Simulation summary

crystal  case  functional  remark  ε(-1/-2) − E$_{VBM}$, a-InGaZn$_{4}$O$_{7}$ [eV]
Zn on Hf's site near the interface of amorphous HfO2 on amorphous InGaZn4O7  1.9 Å into the amorphous HfO2 from interface 2, at a site bonded to 8 O  TASK  one site in one model; a metastable level in HSE06; includes a wider rearrangement of the stack; a charge may be bound only by the small cell; the same calculation in HSE06 missed its lab check  0.34